DFT results

We ran PBEsol (partly with r2SCAN force constants) + T-matrix and Boltzmann transport on Ni on the Ga site in α-gallium sesquioxide (charge state -1, 2 unpaired electrons, free-carrier scattering neglected, defect concentration 1 × 10²⁰ cm⁻³, directionally averaged) (remark: the same calculation in r2SCAN missed its lab check on dopants that give free carriers; the defect's scattering is probably a little low; leaves out scattering by the defect's spin or reorientation) and found that its phonon thermal conductivity degradation (T = 300 K) is 1.9 % and its increase in inverse thermal conductivity at 300 K is 1.3 m K/kW.

We ran HSE06 (partly with r2SCAN force constants) + T-matrix and Boltzmann transport on Si on N's site in wurtzite GaN [P63mc] (neutral, 1 unpaired electron, 1e20 defects/cm³, averaged over directions) (remark: the same calculation in r2SCAN missed its lab check; leaves out scattering by the defect's spin or reorientation; the change in the bonds probably reaches beyond the atoms calculated; from a small supercell, whose images affect the defect strongly) and found that its phonon thermal conductivity degradation (T = 300 K) is 69 % and its increase in inverse thermal conductivity at 300 K is 9.4 m K/kW.

We ran r2SCAN + T-matrix and Boltzmann transport on Ti on the Ga site in cubic gallium monoarsenide (1 × 10^20 defects per cm^3, each with charge -1 and 2 unpaired electrons, no phonon scattering by free carriers) (remark: this method missed its lab check on dopants that give free carriers; the defect's scattering is probably a little low; leaves out scattering by the defect's spin or reorientation) and found that its phonon thermal conductivity degradation (T = 300 K) is 31 % and its increase in inverse thermal conductivity at 300 K is 11 m K/kW.

We ran HSE06 (partly with r2SCAN force constants) + T-matrix and Boltzmann transport on Na on the C site in 4H-carborundum (4H, Na on the C(h) site, off-center (interstitial–vacancy-like), q = +2, 1 unpaired electron, 1×10²⁰ cm⁻³, no free-carrier scattering, direction-averaged) (remark: the same calculation in r2SCAN missed its lab check on dopants that give free carriers; the defect's scattering is probably a little low; leaves out scattering by the defect's spin or reorientation; may not be converged in the phonon mesh; from a small supercell, whose images affect the defect strongly; rough, as a distortion around the defect is nearly unstable) and found that its phonon thermal conductivity degradation (T = 300 K) is 70 % and its increase in inverse thermal conductivity at 300 K is 5.0 m K/kW.

We ran r2SCAN + T-matrix and Boltzmann transport on a substitutional Rh impurity in diamond cubic elemental silicon [Fd-3m, #227] (defect charge -1, concentration 1e20 cm⁻³, carrier-phonon scattering not included) (remark: this method missed its lab check on dopants that give free carriers; rough, as its electronic state depends on the k-points; its structure depends on the supercell's size) and found that its phonon thermal conductivity degradation (T = 300 K) is 72 % and its increase in inverse thermal conductivity at 300 K is 15 m K/kW.